DFT results

| crystal | system | method | remark | result |
|---|---|---|---|---|
| C on O's site near the interface of amorphous Al2O3 on amorphous InGaZn4O7 | 1.9 Å into the amorphous InGaZn4O7 from interface 1 | HISS | one site in one model; a metastable level in HSE06; includes a wider rearrangement of the stack; the same calculation in HSE06 missed its lab check | ε(0/-1) − E_VBM, a-InGaZn4O7 1.96 eV |
| N on O's site near the interface of amorphous HfO2 on amorphous InGaZn4O7 | 0.2 Å into the amorphous InGaZn4O7 from interface 2, at a site bonded to 2 Hf + 1 Zn | HSE06 | one site in one model; the glass itself may hold the carrier; includes a wider rearrangement of the stack; not converged with the cell's size; this method missed its lab check | ε(+4/+3) − E_VBM, a-InGaZn4O7 2.10 eV; E_CBM(a-InGaZn4O7) − ε(+4/+3) 0.37 eV; ε(+4/+3) − E_VBM, a-HfO2 2.12 eV; E_CBM(a-HfO2) − ε(+4/+3) 3.43 eV; ε(+3/+1) − E_VBM, a-InGaZn4O7 2.45 eV; E_CBM(a-InGaZn4O7) − ε(+3/+1) 0.03 eV |